HSE06-D3(BJ)//r2SCAN+rVV10 predicts that a full inhibitor layer of 3-hexyne (bound by hexyne + H* → C6H11*) on amorphous SiO2 with 4.1 OH per nm² (1.45 nm² cell, 3.4 molecules per nm²) (remark: r2SCAN+rVV10 missed its lab check on layers' densities and losses; one patch of a glass that a learned potential made; the slab has a lower form; this layer may not form) has a mean reaction energy per molecule of -1.50 eV. scalar-relativistic LDA gives a single gas-phase pair of neutral Se and Rh atoms (zero of energy at infinitely separated atoms, lowest electronic state obtained) (remark: not checked against measurements) an interaction energy (0.3 Å apart) of 9433.8 eV, an interaction energy (0.35 Å apart) of 6296.6 eV, an interaction energy (0.4 Å apart) of 4415.2 eV, an interaction energy (0.45 Å apart) of 3178.7 eV, an interaction energy (0.5 Å apart) of 2259.7 eV and an interaction energy (0.6 Å apart) of 1213.2 eV. ωB97X-D3(BJ) gives gaseous Ta(SH)⁻ (quartet, anion of: (sulfanyl)tantalum) a harmonic wavenumber (mode 1 of 3 in ascending order) of 294 cm-1, a harmonic wavenumber (mode 2 of 3 in ascending order) of 470 cm-1 and a harmonic wavenumber (mode 3 of 3 in ascending order) of 2642 cm-1. PBEsol ΔSCF on r2SCAN+rVV10 geometries gives a Cl atom (bonded to Ti of the surface) of the adsorbed product of the step HfCl4 → HfCl3* + Cl* on bare anatase TiO2(101) (coverage 0.86 per nm²) (remark: its lab check passed, but had no case like this; the product may have lower forms) a core-level Cl 2p3/2 binding energy (from the vacuum level of the adsorbate-free surface, calibrated to one measured line) of 203.23 eV. r2SCAN ΔSCF on HSE06 geometries gives an O atom (bonded to 1 Si at 1.66 Å and 1 Hf at 1.99 Å with an angle of 130°; 2.7 Å from the defect's centre; 2.6 Å into the amorphous SiO2 from the SiO2/HfO2 interface nearest the channel's lower face) at an O vacancy (charge 0; 2.2 Å into the amorphous SiO2 from the Si/SiO2 interface at the channel's lower face) in a stack of HfO2 on Si(001) with an interfacial SiO2 layer (remark: atoms' shifts narrowly missed their lab check; one small model of the interface) a core-level O 1s binding-energy shift (relative to the mean line inside the amorphous SiO2 on the channel's upper face without the defect) of -1.61 eV. DFT (r2SCAN) gives the Σ9 (111)/(-1-15)[1-10] asymmetric tilt grain boundary in fluorite CoSi2 (remark: not checked against measurements; may include another fault beside the boundary; a lower structure may exist) a work of separation of 3.08 J/m². TASK on r2SCAN geometries predicts that Ga-doped Si (Fd-3m, 7.7×10²⁰ cm⁻³, 1.56 at.% substitutional Ga) (neutral dopants in a periodic supercell, undoped r2SCAN lattice parameters, without SOC) (remark: not checked against measurements) has a dopant scattering potential for holes (rms matrix element times cell volume, between states 0.58 Å⁻¹ apart and 0.29 eV from the band edge) of 80 eV Å³. RPBE//rev-vdW-DF2 gives the reaction Cu(acac)* + H* → Cu* + Hacac* on Al-terminated θ-CuAl2(001) (Hacac: acetylacetone (enol), acac: acetylacetonate) (remark: this method puts whole depositions too far uphill; the surface itself rearranges) a reaction energy (each species adsorbed separately) of 0.51 eV. r2SCAN+rVV10 gives MoF6(ads) on TiN(111) with NH termination, one NH on every next nitrogen lattice site (associative (non-dissociative) adsorption at 1.08 nm⁻²) (remark: an idealized termination) a net Bader charge on the adsorbate of -0.92 e, a work function change on adsorption of 3.21 eV and a magnitude of the adsorbate's Hirshfeld spin moment of 0.95 μB. r2SCAN ΔSCF on r2SCAN+rVV10 geometries gives an O atom (bonded to C, and to Ru of the surface; one of 2 alike) of intact adsorbed CoCp(CO)2 on 0.25 ML O(hcp)/Ru(0001)-(2×2) (adsorption density 0.99 nm⁻²) (remark: not checked against measurements) a core-level O 1s binding-energy shift (relative to O bonded to C in gaseous CoCp(CO)2, after adding the adsorbate-free surface's work function) of -2.82 eV, an initial-state part of the O 1s shift (relative to O bonded to C in gaseous CoCp(CO)2, after adding the adsorbate-free surface's work function) of 0.31 eV and a final-state (screening) part of the O 1s shift (relative to O bonded to C in gaseous CoCp(CO)2, after adding the adsorbate-free surface's work function) of -3.13 eV. harmonic transition-state theory on RPBE//rev-vdW-DF2 predicts that H elimination from adsorbed cyclo[CH2CH2CH2CHCH] to adsorbed cyclo[CH2CH2CHCHCH] plus adsorbed H on the Si-terminated TaSi2(10-12) surface has a log10 of the forward rate constant in s⁻¹ (200 °C) of 5.9, a log10 of the forward rate constant in s⁻¹ (300 °C) of 7.2, a log10 of the forward rate constant in s⁻¹ (400 °C) of 8.1, a log10 of the backward rate constant in s⁻¹ (300 °C, per site at unit coverages) of 8.1 and a log10 of the reaction probability per collision from the gas (300 °C) of -11.0. HSE06 on r2SCAN geometries predicts that an O atom (bonded to 4 Zn; 3.30 Å from the defect) at an O vacancy holding one H (charge +1; as H on metal; the missing O was bonded to 2 Ga and 1 Zn; nearest metals Ga at 1.7 Å, Zn at 2.9 Å, Ga at 3.0 Å, Zn at 3.4 Å and Zn at 3.4 Å) in amorphous Ga-Zn oxide (Ga:Zn = 1:2) (remark: such values missed their lab check; a learned potential made the glass) has a quadrupole coupling C_Q of ¹⁷O of -2.05 MHz.